Compound, Space group, Functional, Shear modulus μ [GPa], E [GPa], Lateral contraction ratio ν, Theoretical density [g/cm3], Incompressibility K [GPa], Elastic anisotropy (universal index)
YScTeS, R3m, DFT-r2SCAN, 50.4, 125, 0.24, 5.28, 80.4, 0.25
YCoIn5, P4/mmm, DFT-r2SCAN, 40.4, 103, 0.28, 7.79, 76.7, 0.08
Zr6C3N2, C2/m, DFT-r2SCAN, 144, 350, 0.21, 6.65, 204, 0.00
La3Rh2Ge4, C2/m, DFT-r2SCAN, 44.5, 115, 0.29, 7.55, 89.3, 0.64